First-principles data

Calculations on the (1 1 0) surface of TiMn2Sb in Fm-3m (slab thickness = 6.4 Å) with BEEF-vdW (remark: doubtful) yield a work function of 4.38 eV. Calculations on the (11-20) surface of BaMgAuAg in R3m (slab thickness = 9.5 Å) with r2SCAN yield a work function of 3.11 eV. With LDA, we obtain for the (0 1 0) surface of Rh5Sn in Cmmm (slab thickness = 11.6 Å) a work function of 5.11 eV. With HSE06, we obtain for the (1 0 0) surface of La5NS4 in I4/mmm (slab thickness = 8.1 Å) a work function of 2.63 eV. With vdW-DF-C09, we obtain for a thin (001)-oriented layer of Sr3AgIn (thickness ≈ 11 Å, indexed as {110} in the underlying tetragonal cell) a work function of 1.97 eV. Calculations on the (0 1 0) surface of AgCuNiSn in P2_1/m (slab thickness = 4.3 Å) with PBEsol yield a work function of 4.42 eV. Calculations on the (1 1 0) surface of NbRh2Al3 in P4/mmm (slab thickness = 4.2 Å) with r2SCAN+SOC (remark: doubtful: the k-mesh, or the interpolation on it, may be too coarse) yield a work function of 4.46 eV. With HSE06, we obtain for the (10-11) surface of Nb3N2 in R-3c (slab thickness = 8.7 Å) a work function of 3.19 eV. Calculations on the (11-20) surface of Ti2ZrMoC4 in R3m (6.2 Å film) with r2SCAN+D3(BJ) yield a work function of 3.49 eV. With r2SCAN, we obtain for the (11-20) surface of HfTiN2 in R-3m (7.7 Å film) a work function of 3.07 eV. Calculations on the (1 0 1) surface of CaRhSi in P4/nmm (slab thickness = 14.0 Å) with r2SCAN yield a work function of 4.24 eV. With PBEsol, we obtain for a thin (100)-oriented layer of ThPd2Ge2 (roughly 8 Å in thickness, outermost Ge sites occupied by Sn) a work function of 4.24 eV. Calculations on the (1 0 0) surface of AgIn8 in I4/mmm (slab thickness = 9.8 Å) with r2SCAN+rVV10 yield a work function of 4.01 eV. With r2SCAN, we obtain for the (0001) surface of ScAl2Si2 in P-3m1 (slab thickness = 6.2 Å) a work function of 4.27 eV. Calculations on the (11-20) surface of GdAl2Si2 in P-3m1 (slab thickness = 4.2 Å) with EV93 yield a work function of 3.58 eV. With rVV10, we obtain for a thin (001)-oriented layer of BaCaSn (roughly 10 Å in thickness, outermost Ba sites occupied by Mg) a work function of 3.31 eV.